ωB97M-V//ωB97X-D3(BJ) run on the gas-phase reaction Ru(EtCp)2 + C6H5OH → Ru(OC6H5)(EtCp) + EtCpH, second reactant: a molecular model of a phenolic hydroxyl; surface modeled: an oxidised carbon mask, or a resist; EtCpH: 1-ethylcyclopentadiene finished: Eckart tunneling correction factor for the highest transition state at 100 °C = 1, Eckart tunneling correction factor for the highest transition state at 200 °C = 1, Eckart tunneling correction factor for the highest transition state at 300 °C = 1, Eckart tunneling correction factor for the highest transition state at 400 °C = 1
ωB97M-V//ωB97X-D3(BJ) run on gas-phase formation of AlHF2 and SiH3SiH2F from AlF3 and Si2H6 via ligand exchange finished: Eckart tunneling correction factor for the highest transition state at 100 °C = 1, Eckart tunneling correction factor for the highest transition state at 200 °C = 1, Eckart tunneling correction factor for the highest transition state at 300 °C = 1, Eckart tunneling correction factor for the highest transition state at 400 °C = 1
ωB97M-V//ωB97X-D3(BJ) run on gas-phase abstraction Ru(EtCp)(dmpd) + OH → Ru(CH3C(CH2)CHC(CH2)CH2)(EtCp) + H2O, dmpd: 2,4-dimethylpentadienyl finished: Eckart tunneling correction factor for the highest transition state at 100 °C = 1, Eckart tunneling correction factor for the highest transition state at 200 °C = 1, Eckart tunneling correction factor for the highest transition state at 300 °C = 1, Eckart tunneling correction factor for the highest transition state at 400 °C = 1
ωB97M-V//ωB97X-D3(BJ) run on gas-phase formation of MoH(O)F3 and AlH2F from MoOF4 and AlH3 via ligand exchange finished: Eckart tunneling correction factor for the highest transition state at 100 °C = 1, Eckart tunneling correction factor for the highest transition state at 200 °C = 1, Eckart tunneling correction factor for the highest transition state at 300 °C = 1, Eckart tunneling correction factor for the highest transition state at 400 °C = 1